{"formula": "In4LaBa2B4N4", "sg": "P-6m2", "xc": "r2SCAN", "crystal density [g cm⁻³]": 5.10, "energy relative to the most stable decomposition products [meV per atom]": 110, "cohesive energy per atom [eV per atom]": 5.07, "electronic DOS g(EF) [per eV per atom]": 0.40}
{"formula": "Nb6Mg3O11", "sg": "P-3m1", "xc": "r2SCAN", "crystal density [g cm⁻³]": 5.66, "energy relative to the most stable decomposition products [meV per atom]": -18, "cohesive energy per atom [eV per atom]": 6.43}
{"formula": "RhZr", "sg": "Cmcm", "xc": "r2SCAN", "crystal density [g cm⁻³]": 8.95, "cohesive energy per atom [eV per atom]": 6.40, "electronic DOS g(EF) [per eV per atom]": 0.697}
{"formula": "wakefieldite (VYO4)", "xc": "r2SCAN+rVV10", "crystal density [g cm⁻³]": 4.28, "energy relative to the most stable decomposition products [meV per atom]": -194, "cohesive energy per atom [eV per atom]": 6.78, "measured": "density 4.25 g/cm³ (zircon, calculated from X-ray cell)"}
{"formula": "Nb3Ag2O7F3", "sg": "P2_1", "xc": "r2SCAN", "crystal density [g cm⁻³]": 5.67, "cohesive energy per atom [eV per atom]": 5.63}
{"formula": "Co4GdCsSi4", "sg": "P4/mmm", "xc": "r2SCAN", "crystal density [g cm⁻³]": 5.80, "cohesive energy per atom [eV per atom]": 4.60, "electronic DOS g(EF) [per eV per atom]": 0.39}
{"formula": "Pd15As2", "sg": "R-3", "xc": "r2SCAN", "crystal density [g cm⁻³]": 11.13, "energy relative to the most stable decomposition products [meV per atom]": 30, "cohesive energy per atom [eV per atom]": 4.12, "electronic DOS g(EF) [per eV per atom]": 0.50}
{"formula": "Na2ThIn2Pb3", "sg": "Imm2", "xc": "r2SCAN+rVV10", "crystal density [g cm⁻³]": 8.57, "cohesive energy per atom [eV per atom]": 3.18, "electronic DOS g(EF) [per eV per atom]": 0.505}
{"formula": "ordered Sn0.5Ge0.5As", "sg": "C2/m", "xc": "r2SCAN+rVV10", "crystal density [g cm⁻³]": 5.53, "energy relative to the most stable decomposition products [meV per atom]": 32, "cohesive energy per atom [eV per atom]": 3.45}
{"formula": "TlFeCO6Se", "sg": "R3", "xc": "r2SCAN+U+rVV10", "crystal density [g cm⁻³]": 5.00, "energy relative to the most stable decomposition products [meV per atom]": 42}
{"formula": "TaTeS", "sg": "P-3m1", "xc": "optB86b-vdW", "crystal density [g cm⁻³]": 8.10, "energy relative to the most stable decomposition products [meV per atom]": 91, "electronic DOS g(EF) [per eV per atom]": 1.17}
{"formula": "GaZn2CuTe4", "sg": "P222_1", "xc": "r2SCAN", "crystal density [g cm⁻³]": 5.75, "energy relative to the most stable decomposition products [meV per atom]": 5, "cohesive energy per atom [eV per atom]": 2.80}
{"formula": "Sn3HgAg7GdTe4Se8", "sg": "P1", "xc": "r2SCAN", "crystal density [g cm⁻³]": 6.08, "energy relative to the most stable decomposition products [meV per atom]": 69, "cohesive energy per atom [eV per atom]": 3.03}
{"formula": "Ti2KN3", "sg": "Cmc2_1", "xc": "r2SCAN", "crystal density [g cm⁻³]": 3.35, "cohesive energy per atom [eV per atom]": 5.50}
{"formula": "TeO2", "sg": "P4_12_12", "xc": "r2SCAN+rVV10", "crystal density [g cm⁻³]": 5.29, "cohesive energy per atom [eV per atom]": 3.75, "measured": "TeO2 (phase not stated): density 5.91 g/cm³ (one of two forms listed, form not named)"}
{"formula": "SrMn4S5", "sg": "R-3m", "xc": "r2SCAN+rVV10", "crystal density [g cm⁻³]": 4.11, "energy relative to the most stable decomposition products [meV per atom]": 76, "cohesive energy per atom [eV per atom]": 4.42}